r²SCAN gives scandium iridium antimonide (ScIrSb) (Pnma) an antimony 5p occupation number per atom of 3.6 and an occupied Sb 5p band center relative to the Fermi level of -4.33 eV.
r²SCAN predicts that HfPdAu intermetallic (Cmmm) has a colour parameter L* of 70, a CIELAB red-green coordinate a* of -2, a CIE b* of -6 and a C*_ab of 6.
r2SCAN+rVV10 predicts that γ-aluminum oxyhydroxide (Cmc2_1) has a dE_g/dP of 88.6 meV/GPa, a calculated change in band gap per unit volumetric strain of -9.10 eV, a calculated direct-gap volume deformation potential a_V of -9.12 eV and a bulk modulus B of 103 GPa. When AlO(OH) (phase not stated) is measured, the bulk modulus is 134 GPa.
r2SCAN+rVV10 gives Y6Te2Se (C2/m) an interband part of Im ε(ω) at a photon energy of 0.5 eV of 43, an interband part of Im ε(ω) at a photon energy of 0.75 eV of 37, an interband part of Im ε(ω) at a photon energy of 1 eV of 23, an interband part of Im ε(ω) at a photon energy of 1.25 eV of 19, an interband part of Im ε(ω) at a photon energy of 1.5 eV of 17 and an interband part of Im ε(ω) at a photon energy of 2 eV of 14.
r²SCAN predicts that Ag5Zn4 (I4/mmm) has a reflectance at 450 nm of 64 %, a reflectance at 550 nm of 75 %, a reflectance at 633 nm of 82 % and a reflectance at 650 nm of 84 %.
r2SCAN+U gives actinium cobalt rhodium oxide (Ac2CoRhO6) (P2_1/c) a heat of formation of -2.52 eV atom⁻¹.
r2SCAN+rVV10 predicts that thallium bismuth telluride (Tl3BiTe) (P2_1/m) has a DOS at the Fermi level of 0.061 per eV per atom.
r²SCAN gives Sr2AgAu2 intermetallic (Immm) a calculated bandgap energy of 0.00 eV.
r2SCAN+U predicts that Sr2Ca2CuCo3O12 (Pm) has an average Sr Bader charge of 1.62 e, an average Ca Bader charge of 1.63 e, an average Cu Bader charge of 1.40 e, an average Co Bader charge of 1.75 e and an average O Bader charge of -1.10 e.
GW (G0W0@r2SCAN) gives V3O3(PO4) (R3m) a calculated smallest direct gap of 1.70 eV, a calculated band gap with SOC of 1.60 eV, an absolute energy difference between the majority- and minority-spin VBMs of 3.83 eV, a magnitude of the conduction-band-edge exchange splitting of 0.99 eV, a Z factor at the valence band edge of 0.64 and a QP renormalization factor Z_CBM of 0.64.
r2SCAN+U gives Co2(SO4)3 (cobalt(III) sulfate) (P-1) a hole eff. mass (9° from [11−1]) of 9.4 m_e, a hole band mass in a direction inclined at 17° to [001] of 16 m_e and a hole eff. mass (10° from [1−10]) of 23 m_e.
r²SCAN gives the 119Sn Mössbauer spectrum of AgSnGeS4 (Imma) a tin isomer shift referenced to SnO2 or CaSnO3 of 1.23 mm/s, an electric quadrupole splitting at the tin nucleus of 0.30 mm/s, a principal component of the electric field gradient at the tin site of -3.42 ×10²¹ V/m² and an electric field gradient asymmetry η at the tin nucleus of 0.55.
HSE06 gives C10H6N2O4 (P-1) a calculated smallest direct gap of 2.87 eV and a calculated band gap with SOC of 2.84 eV.
r2SCAN+rVV10 predicts that PuTe (Fm-3m) has a Pu-site μ_spin magnitude (incl. SOC) of 5.07 μB.
r²SCAN gives SrIrAlSi2 (I-4m2) a mean Bader atomic volume of strontium of 16.7 Å³, a mean Bader atomic volume of iridium of 25.3 Å³, a mean Bader atomic volume of aluminum of 6.4 Å³ and a mean Bader atomic volume of silicon of 20.8 Å³.
r²SCAN gives RaGa2Sb2O7 (R32) a hole eff. mass (ab plane) of 3.6 m_e and a hole effective mass along c of 0.94 m_e.
r2SCAN+U predicts that CoF2 (cobalt(II) fluoride) (Pnma) has an effective mass of holes in the b direction of 12 m_e.
r2SCAN+rVV10 gives Sc2Se3 (scandium(III) selenide) (R-3m) a hole eff. mass (ab plane) of 0.96 m_e and a hole effective mass along c of 0.36 m_e.
r²SCAN predicts that CaRhSbO6 (P-31c) has a nearest-neighbour Rh–O distance of 1.96 Å, a nearest-neighbour Sb–O distance of 1.99 Å and a nearest-neighbour Ca–O distance of 2.38 Å.
r2SCAN+SOC predicts that MgTiCo4 (F-43m) has a spin magnetisation of 0.79 T.
r2SCAN+U+rVV10 predicts that CrSiF6·4H2O (P2_1/c) has a heat of formation of -1.95 eV atom⁻¹.
r²SCAN predicts that Sr3Rh2Ga intermetallic (Pnma) has an average Sr Bader charge of 1.23 e, an average Rh Bader charge of -1.75 e and an average Ga Bader charge of -0.21 e.
r²SCAN predicts that KLuSiS4 (P2_1) has a m_e* of 1.30 m_e.
r2SCAN+rVV10 gives CsSrAsS4 (P2_1/m) a m_e* of 0.85 m_e.
r²SCAN predicts that ordered LaGa2.5Al1.5 (Ibam) has a heat of formation of -0.52 eV atom⁻¹.
r²SCAN predicts that Y3Ag2Al9 intermetallic (Immm) has a ħω_p (intraband, unscreened) of 3.10 eV, a minimum Drude plasma frequency over polarization directions of 2.53 eV, a lowest bulk plasmon energy of 14.39 eV, an absorptance averaged over the solar spectrum in the opaque limit of 39 %, a luminous transmittance of a 10 nm thick film of 16 % and an energy width ΔE of the hyperbolic window of 0.00 eV.
r2SCAN+rVV10 gives ordered GeSe0.75S0.25 (P-1) a mean Bader atomic volume of germanium of 19.5 Å³, a mean Bader atomic volume of selenium of 27.1 Å³ and a mean Bader atomic volume of sulfur of 24.9 Å³.
r²SCAN gives MnPdCu6 intermetallic (P-6m2) a principal component of the electric field gradient at the manganese site of -0.23 ×10²¹ V/m², an electric field gradient asymmetry η at the manganese nucleus of 0.00, a magnitude of e²qQ/h at the Mn site of 1.83 MHz, a highest ν_NQR(Mn) of 0.549 MHz, a principal component of the electric field gradient at the palladium site of 1.81 ×10²¹ V/m² and an electric field gradient asymmetry η at the palladium nucleus of 0.00.
r²SCAN predicts that Zr3Mn3Ge2Si (P-62m) has a cell volume per atom of 16.8 Å³ per atom.
r2SCAN shifted to the HSE06 gap gives cadmium platinum fluoride (CdPtF6) (R-3) a direct-transition absorption onset at α = 1 × 10⁴ cm⁻¹ of 4.68 eV, a calculated excess of the optical onset over the energy gap of 0.23 eV, a direct-transition absorption onset at α = 10 × 10⁴ cm⁻¹ of 4.92 eV, an absorption coefficient at 589 nm from direct transitions of 0.00 per μm and an ideal solar cell efficiency for a 0.5 μm thick absorber with direct absorption only of 0.0 %.
r²SCAN predicts that Au4Sn5Bi intermetallic (Immm) has a gold 5d occupation number per atom of 9.6, an occupied Au 5d band center relative to the Fermi level of -5.10 eV, a tin 5s occupation number per atom of 1.7, an occupied Sn 5s band center relative to the Fermi level of -6.96 eV, a tin 5p occupation number per atom of 2.5 and an occupied Sn 5p band center relative to the Fermi level of -3.27 eV.
r²SCAN predicts that LaSbP2 (Cm) has a colour parameter L* of 73, a CIELAB red-green coordinate a* of 0.00, a CIE b* of -4 and a C*_ab of 4.